Calculations on a Ga atom (neighbours O at 1.83, 1.89 and 1.90 Å; H at 1.58 Å; nearest metal Zn at 3.04 Å; 1.58 Å from the defect) at an O vacancy holding one H (charge 0; as H on metal; the missing O was bonded to 2 Ga and 1 Zn; nearest metals Ga at 1.7 Å, Ga at 1.9 Å, Zn at 2.6 Å, Ga at 3.0 Å and Ga at 3.2 Å) in amorphous In-Ga-Zn oxide (In:Ga:Zn = 1:2:1) with HSE06 on r2SCAN geometries (remark: not checked against measurements; a learned potential made the glass; it may ionize in a larger cell; this method's Ga and In couplings were 30 to 70% too small in two measured radicals; the isotropic part lacks core polarization; this form is never the stable one in HSE06) yield a Ga-69 isotropic HFCC of 585 MHz, a ⁶⁹Ga principal hyperfine coupling (smallest in magnitude) of 566 MHz, a ⁶⁹Ga hyperfine tensor eigenvalue of second-largest magnitude of 567 MHz and a largest-magnitude principal component of the gallium-69 hyperfine interaction of 624 MHz.
With RPBE on r2SCAN geometries, we obtain for diffusion of interstitial Au in TaN (P-6m2) (remark: not checked against measurements) an activation energy for migration within the (001) plane of 2.59 eV, an upper-bound activation energy for migration in three dimensions of 4.56 eV, a dissolution energy of Au at the rate-limiting saddle point (reference: bulk gold) of 15.70 eV, a ΔE (true interstitial − most stable form, on a host atom's site) of 1.97 eV and a direct interstitial hopping barrier (no intermediate substitutional configuration) of 1.80 eV.
Calculations on an O atom (of a hydroxyl; neighbours In at 2.03 Å (which has 4 O), In at 2.17 Å (6 O); H at 0.969 Å; 0.97 Å from the defect) at interstitial H (charge +1; as a hydroxyl; nearest metals In at 2.4 Å, In at 2.4 Å, In at 3.0 Å, Ga at 3.1 Å and Ga at 3.1 Å) in amorphous InGaO_x (In/Ga = 2/1) (spectral broadening 1 eV, measured ZnO peak used as the energy calibration standard) with r2SCAN with half a core hole (remark: not checked against measurements; a learned potential made the glass) yield an O K-edge absorption intensity at the top of peak 1 of 3 (as a cross section) of 1.07 Mb, a X-ray absorption cross-section σ at the 2nd of 3 O K-edge peaks of 1.10 Mb and an O K-edge absorption cross section at the 3rd of 3 peaks of 0.64 Mb.
With DFT-HSE06, we obtain for an O atom (bonded to 1 O at 1.44 Å and 2 Ga at 1.93 to 2.11 Å; 4.2 Å from the defect's centre; 5.7 Å into the amorphous InGaZnO4 from the other interface) at interstitial O (charge 0; 6.2 Å into the amorphous InGaZnO4 from the interface) in a stack of amorphous SiO2 on amorphous InGaZnO4 (remark: one small model of the interface; includes a wider rearrangement of the stack; atoms move off their sites) an IAO partial charge on O in the ground state of -0.42 e.
Calculations on the Pt(111)/wz-Al0.67Sc0.33N(0001)/Pt(111) heterostructure under short-circuit conditions (8 cation planes thick, ordered alloy with zigzag chains of the rarer cation, fcc Pt strained to fit the film, abrupt single-domain model, polarized from bottom to top, with one added N atom in the layer of cation plane 6 from the bottom, one per 55 Å², neutral cell, planes counted from the interface that the polarization points away from) with r2SCAN+rVV10 (remark: not checked against measurements) yield a shift of the local bands in cation layer 1 caused by the defect, measured from the Fermi energy of 0.02 eV, a shift of the local bands in cation layer 2 caused by the defect, measured from the Fermi energy of 0.02 eV, a shift of the local bands in cation layer 3 caused by the defect, measured from the Fermi energy of 0.03 eV, a shift of the local bands in cation layer 4 caused by the defect, measured from the Fermi energy of 0.12 eV, a shift of the local bands in cation layer 5 caused by the defect, measured from the Fermi energy of 0.14 eV and a shift of the local bands in cation layer 6 caused by the defect, measured from the Fermi energy of 0.06 eV.
With DFT-HSE06, we obtain for the H–La complex (H_i–La_Zr) in zircon-type ZrSiO4 (charge -1, spin 1/2, about C1 symmetry, nucleus: O with 1 Si at 1.60 Å and 2 Zr at 2.15 to 2.20 Å, 2.15 Å from the atom with the most spin) (remark: this charge is never the stable one) a ¹⁷O isotropic hyperfine coupling constant of 5.21 MHz, a ¹⁷O anisotropic hfi parameter (A∥ − a)/2 of -2.21 MHz, a spin-up minus spin-down electron count in the atom's Voronoi cell of 0.042 electrons, an atomic s spin population ρs (PAW sphere) of -0.001 electrons and a p-orbital spin population in the atom's PAW sphere of 0.003 electrons.
With PBEsol (partly with r2SCAN force constants) + T-matrix, we obtain for the In vacancy in ZnInGaO4 (R3m) (ordered approximant, net defect charge -3 e) (remark: not checked against measurements; the defect's scattering is probably a little low; a charged defect's resonance can depend on the cell's size; the real, disordered material conducts heat much less well; a lower structure may have been missed; this charge state may not be the stable one) a frequency of the lowest phonon-scattering resonance, sharp or broad, determined from scattering phase shifts of 2.9 THz.
Calculations on an O atom (neighbours In at 2.02 Å (which has 5 O), In at 2.13 Å (6 O), In at 2.16 Å (5 O), In at 2.51 Å (5 O); 2.73 Å from the defect) at an O vacancy holding one H (charge +1; as H on metal; the missing O was bonded to 2 In, 1 Ga and 1 Zn; nearest metals Ga at 1.8 Å, Zn at 2.1 Å, In at 2.2 Å, In at 2.5 Å and In at 3.4 Å) in amorphous 3:2:1 indium-gallium-zinc oxide with r2SCAN ΔSCF (remark: not checked against measurements; a learned potential made the glass; without the cell's charged background, about 0.2 eV higher per unit of positive charge) yield an O 1s core-level shift (CLS) from the mean O binding energy in the pristine film of 0.43 eV.
Calculations on an O atom (bonded to 3 Hf at 1.97 to 2.26 Å; 5.7 Å into the amorphous HfO2 from the interface) in a stack of amorphous HfO2 on amorphous InGaZnO4 with PBEsol ΔSCF on HSE06 geometries (remark: atoms' shifts narrowly missed their lab check; one small model of the interface) yield an O 1s BE shift (reference: mean peak position inside the amorphous HfO2 film) of -0.31 eV, an initial-state component of the oxygen 1s chemical shift from the mean peak position inside the amorphous HfO2 of -0.20 eV and a screening contribution to the O 1s binding energy shift relative to the average in the amorphous HfO2 interior of -0.11 eV.
With DFT-r2SCAN, we obtain for an O atom (bonded to 2 In, 1 Ga and 1 Zn; 3.45 Å from the defect) at an O vacancy holding one H (charge +1; as H on metal; the missing O was bonded to 2 In and 2 Ga; nearest metals In at 2.1 Å, Ga at 2.2 Å, Ga at 2.4 Å, In at 2.5 Å and Zn at 2.9 Å) in amorphous 2:3:1 indium-gallium-zinc oxide (remark: not checked against measurements; a learned potential made the glass; without the cell's charged background, about 0.2 eV higher per unit of positive charge; with the core hole its sign may differ) an O 1s XPS binding energy shift (initial-state approximation) referenced to the mean of all O sites in the defect-free film of -0.21 eV and an initial-state contribution to the O 1s binding energy shift, referenced to the same atom with no defect present of -0.04 eV.
Calculations on thermal (non-plasma) ALD of Ru onto Ru(0001) with sequential Ru(hfac)2(CO)2 and (CH3)2NNH2 exposures, Ru(hfac)2(CO)2 first (doses: 10 Pa for 2 s then 100 Pa for 10 s, with 5 s purges, hfac: hexafluoroacetylacetonate) with a mean-field microkinetic model on RPBE//rev-vdW-DF2 (worse than guessing on published processes) (remark: this model missed its lab check; the model has no sink for the precursor's carbon, so any that stays limits growth; no growth of Ru; that may be false, as this functional puts deposition too far uphill) yield a net growth per cycle (GPC) of Ru at 300 °C of 0.00 atoms/nm² and a net growth per cycle (GPC) of Ru at 400 °C of 0.00 atoms/nm².
Calculations on Si in an interstitial position in monoclinic HfO2 (P2_1/c) with DFT-r2SCAN yield a net atomic charge of Si from Bader analysis, defect charge state -2 of -0.26 e.
Calculations on the reaction Ir(cyclo[CCH2CH2CHCHCH2CH2CH])* → Ir* + cyclo[CCH2CH2CHCHCH2CH2CH]* on Ir(111) precovered with 3.9 N per nm² (supercell area of 1.03 nm²) with harmonic transition-state theory on rev-vdW-DF2 (remark: this method missed its lab check on clean surfaces' barriers; a lower path may have been missed; DFT didn't follow the whole path; the saddle is mainly another motion than the bond's breaking) yield a base-10 logarithm of the forward reaction rate constant in s⁻¹ at 200 °C of -18.0, a base-10 logarithm of the forward reaction rate constant in s⁻¹ at 300 °C of -12.4 and a base-10 logarithm of the forward reaction rate constant in s⁻¹ at 400 °C of -8.6.
Calculations on the reaction Ru(CO)4* → Ru(CO)3* + CO* on Ru/Si-terminated CsCl-type RuSi(110) precovered with 10.3 H per nm² (supercell area of 0.97 nm²) with optB88-vdW//rev-vdW-DF2 (remark: the same calculation in rev-vdW-DF2 missed its lab check on clean surfaces' barriers; the layer rearranges into a higher form than its reference, and a lower one may exist; it may split as it lands; only an estimate, as no saddle converged) yield a forward activation barrier from the adsorbed reactant of 0.23 eV.
With r2SCAN+rVV10//rev-vdW-DF2, we obtain for the step Al(CH3)2Cl* + ZrI4* → Al(CH3)2ClI* + ZrI3* on ZrAl3(110) (D0_23 structure, Al-terminated) (remark: this method puts whole depositions too far uphill) a reaction energy at infinite separation of the adsorbed species of 0.77 eV.
With DFT-HSE06, we obtain for the H–Al complex (H_i–Al_Ti) in tetragonal SrTiO3 (charge +1, spin 1/2, about C1 symmetry, nucleus: Al with 6 O at 1.85 to 2.06 Å and 1 H at 2.06 Å, part of the defect, 1.89 Å from the atom with the most spin) (remark: some of the distortion may be the host's own; the isotropic part lacks core polarization) a principal ²⁷Al hyperfine coupling of smallest magnitude of -25.3 MHz, a principal ²⁷Al hyperfine coupling of second-largest magnitude of -25.9 MHz and a ²⁷Al principal hyperfine constant Aii (largest in magnitude) of -27.2 MHz.